Computed values

Crystal & Case & Method & Remark & Result \\
\hline
polar orthorhombic (Pca21) ZrO2 with Sb on 12.5% of the cation sites and compensating vacancies on 3.12% of the O sites & stress-free, one quasi-random Zr28Sb4O62 cell, lowest unconstrained path found for polarization reversal in 32 formula units & DFT-LDA & not checked against measurements; its saddle is one of uniform reversal & energy barrier for polarization reversal 25.1 meV per formula unit \\
Gd-doped wurtzite AlN with Gd on 16.7% of cation sites & (0001) film, ε$_{xx}$ = ε$_{yy}$ = 0%, single SQS cell (Al$_{40}$Gd$_{8}$N$_{48}$), lowest unconstrained switching pathway found, 48 f.u. switched & r2SCAN+rVV10 & not checked against measurements & energy barrier for polarization reversal 64.3 meV per formula unit \\
Sc-doped polar orthorhombic ZrO$_{2}$ (Pca2₁) with Sc on 6.25% of cation sites and charge-compensating vacancies on 1.56% of O sites & +3% biaxially strained (001) film, disorder represented by a single Zr$_{30}$Sc$_{2}$O$_{63}$ SQS, concerted polarization flip via Pbcm as the oxygens pass between cations from one side of their plane to the other & r2SCAN+rVV10 & not checked against measurements & energy barrier for polarization reversal 145.0 meV per formula unit; relative energy of the reversed state (initial state = 0, dopants not redistributed) 2.1 meV per formula unit; switched charge density along c divided by two (P$_{s}$) 72.0 μC/cm² \\
Y-doped wurtzite Al$_{0.75}$Sc$_{0.25}$N with Y on 8.33% of cation sites & (0001) film with ε$_{xx}$ = ε$_{yy}$ = -2% in the film plane, one Al$_{32}$Sc$_{12}$Y$_{4}$N$_{48}$ SQS supercell, all dipoles reversed together via the layered hexagonal structure & DFT-LDA & not checked against measurements & energy barrier for polarization reversal 374.8 meV per formula unit; relative energy of the reversed state (initial state = 0, dopants not redistributed) 13.8 meV per formula unit \\
Gd-doped wurtzite Al$_{0.67}$Sc$_{0.33}$N with Gd on 16.7% of cation sites & fully relaxed, one Al$_{24}$Sc$_{16}$Gd$_{8}$N$_{48}$ SQS, lowest unconstrained polarization switching pathway found for 48 f.u. & GGA-PBEsol & not checked against measurements & energy barrier for polarization reversal 42.3 meV per formula unit \\
wurtzite ZnO with 16.7% Na and 16.7% Al on the cation sublattice & stress-free, single Zn$_{32}$Na$_{8}$Al$_{8}$O$_{48}$ special quasirandom structure, collective polarization reversal through the hexagonal-BN-like intermediate & GGA-PBEsol & not checked against measurements & energy barrier for polarization reversal 73.6 meV per formula unit; relative energy of the reversed state (initial state = 0, dopants not redistributed) -3.9 meV per formula unit; switched charge density along c divided by two (P$_{s}$) 82.7 μC/cm² \\
Y-doped wurtzite AlN with Y on 33.3% of cation sites & stress-free, single Al$_{32}$Y$_{16}$N$_{48}$ special quasirandom structure, collective polarization reversal through the hexagonal-BN-like intermediate & DFT-LDA & not checked against measurements & energy barrier for polarization reversal 168.5 meV per formula unit; relative energy of the reversed state (initial state = 0, dopants not redistributed) 1.1 meV per formula unit \\
Yb-doped wurtzite AlN with Yb on 16.7% of cation sites & fully relaxed, one Al$_{40}$Yb$_{8}$N$_{48}$ SQS, lowest unconstrained polarization switching pathway found for 48 f.u. & HSE06 on r2SCAN+rVV10 geometries & not checked against measurements & energy barrier for polarization reversal 70.4 meV per formula unit \\
ZrO$_{2}$ (polar orthorhombic, Pca2_1) co-doped with La on 6.25% and Ti on 3.12% of cation sites, with charge-compensating vacancies on 1.56% of the O sublattice & fully relaxed, one Zr$_{29}$La$_{2}$TiO$_{63}$ SQS, lowest unconstrained polarization switching pathway found for 32 f.u. & r2SCAN+rVV10 & not checked against measurements & energy barrier for polarization reversal 14.4 meV per formula unit \\
Er-doped polar orthorhombic HfO$_{2}$ (Pca2₁) with Er on 12.5% of cation sites and charge-compensating vacancies on 3.12% of O sites & cell relaxed to zero stress, single Hf$_{28}$Er$_{4}$O$_{62}$ SQS, all units switched together via the tetragonal structure & HSE06 on r2SCAN+rVV10 geometries & not checked against measurements & energy barrier for polarization reversal 37.7 meV per formula unit \\
polar orthorhombic (Pca21) ZrO2 with Ce on 12.5% of the cation sites, with the dopants filling adjacent cation planes in turn, normal to the polar phase's b axis & stress-free, Zr28Ce4O64 cell, lowest unconstrained path found for polarization reversal in 32 formula units & r2SCAN+rVV10 & not checked against measurements & energy barrier for polarization reversal 17.6 meV per formula unit \\
wurtzite GaN with Yb on 25% of the cation sites & stress-free, one quasi-random Ga36Yb12N48 cell, lowest unconstrained path found for polarization reversal in 48 formula units & r2SCAN+rVV10 & not checked against measurements & energy barrier for polarization reversal 84.7 meV per formula unit \\
HfO$_{2}$ (polar orthorhombic, Pca2_1) co-doped with La on 6.25% and Gd on 6.25% of cation sites, with charge-compensating vacancies on 3.12% of the O sublattice & zero stress, one Hf$_{28}$La$_{2}$Gd$_{2}$O$_{62}$ SQS supercell, coherent switching, oxygen moving across the cation planes, Pbcm pathway & HSE06 on r2SCAN+rVV10 geometries & not checked against measurements & energy barrier for polarization reversal 186.6 meV per formula unit \\
Be-doped polar orthorhombic ZrO$_{2}$ (Pca2₁) with Be on 3.12% of cation sites and charge-compensating vacancies on 1.56% of O sites & fully relaxed, one Zr$_{31}$BeO$_{63}$ SQS, lowest unconstrained polarization switching pathway found for 32 f.u. & DFT-LDA & not checked against measurements & energy barrier for polarization reversal 15.7 meV per formula unit \\
Sn-doped, O-deficient polar orthorhombic Pca2_1 ZrO$_{2}$ with Sn on 6.25% of cation sites and uncompensated vacancies on 3.12% of O sites & zero stress, one Zr$_{30}$Sn$_{2}$O$_{62}$ SQS supercell, coherent switching, oxygen moving across the cation planes, Pbcm pathway & GGA-PBEsol & not checked against measurements & energy barrier for polarization reversal 116.5 meV per formula unit; relative energy of the reversed state (initial state = 0, dopants not redistributed) 0.0 meV per formula unit; switched charge density along c divided by two (P$_{s}$) 65.3 μC/cm² \\
polar orthorhombic (Pca21) ZrO2 with Be on 6.25% of the cation sites and compensating vacancies on 3.12% of the O sites & stress-free, one quasi-random Zr30Be2O62 cell, uniform polarization reversal with oxygen crossing the cation planes, through Pbcm & r2SCAN+rVV10 & not checked against measurements & energy barrier for polarization reversal 135.2 meV per formula unit; relative energy of the reversed state (initial state = 0, dopants not redistributed) 15.2 meV per formula unit; switched charge density along c divided by two (P$_{s}$) 68.2 μC/cm² \\
La-doped wurtzite Al$_{0.67}$Sc$_{0.33}$N with La on 16.7% of cation sites & (0001) film with ε$_{xx}$ = ε$_{yy}$ = -2% in the film plane, one Al$_{24}$Sc$_{16}$La$_{8}$N$_{48}$ SQS supercell, all dipoles reversed together via the layered hexagonal structure & r2SCAN+rVV10 & not checked against measurements & energy barrier for polarization reversal 337.4 meV per formula unit; relative energy of the reversed state (initial state = 0, dopants not redistributed) 0.7 meV per formula unit; switched charge density along c divided by two (P$_{s}$) 106.9 μC/cm² \\
GaN (wurtzite, P6_3mc) & (0001) layer, -1% biaxial strain, lowest polarization-inversion path found with no constraint on the path, 48 formula units & DFT-LDA & not checked against measurements & energy barrier for polarization reversal 135.4 meV per formula unit \\
polar orthorhombic (Pca21) Hf$_{0.5}$Zr$_{0.5}$O$_{2}$ with Ge on 6.25% of the cation sites & +1% biaxially strained (001) film, disorder represented by a single Hf$_{15}$Zr$_{15}$Ge$_{2}$O$_{64}$ SQS, concerted polarization flip via Pbcm as the oxygens pass between cations from one side of their plane to the other & r2SCAN+rVV10 & not checked against measurements & energy barrier for polarization reversal 180.0 meV per formula unit; relative energy of the reversed state (initial state = 0, dopants not redistributed) -0.2 meV per formula unit; switched charge density along c divided by two (P$_{s}$) 79.0 μC/cm² \\
Yb-doped wurtzite AlN with Yb on 8.33% of cation sites & fully relaxed, one Al$_{44}$Yb$_{4}$N$_{48}$ SQS, lowest unconstrained polarization switching pathway found for 48 f.u. & r²SCAN & not checked against measurements & energy barrier for polarization reversal 71.8 meV per formula unit \\
Dy-doped wurtzite AlN with Dy on 33.3% of cation sites & fully relaxed, one Al$_{32}$Dy$_{16}$N$_{48}$ SQS, lowest unconstrained polarization switching pathway found for 48 f.u. & GGA-PBEsol & not checked against measurements & energy barrier for polarization reversal 34.0 meV per formula unit \\
Ba-doped polar orthorhombic ZrO$_{2}$ (Pca2₁) with Ba on 3.12% of cation sites and charge-compensating vacancies on 1.56% of O sites & -2% biaxially strained (111) film, disorder represented by a single Zr$_{31}$BaO$_{63}$ SQS, concerted polarization flip via Pbcm as the oxygens pass between cations from one side of their plane to the other & HSE06 on r2SCAN+rVV10 geometries & not checked against measurements & energy barrier for polarization reversal 137.2 meV per formula unit \\
wurtzite GaN with Y on 33.3% of the cation sites & (0001) film at -3% biaxial strain, one quasi-random Ga32Y16N48 cell, lowest unconstrained path found for polarization reversal in 48 formula units & r²SCAN & not checked against measurements & energy barrier for polarization reversal 42.6 meV per formula unit \\
polar orthorhombic (Pca21) ZrO$_{2}$ with Ti on 6.25% of the cation sites & +2% biaxially strained (111) film, disorder represented by a single Zr$_{30}$Ti$_{2}$O$_{64}$ SQS, concerted polarization flip via Pbcm as the oxygens pass between cations from one side of their plane to the other & GGA-PBEsol & not checked against measurements & energy barrier for polarization reversal 146.8 meV per formula unit; relative energy of the reversed state (initial state = 0, dopants not redistributed) 4.7 meV per formula unit; switched charge density along c divided by two (P$_{s}$) 73.4 μC/cm² \\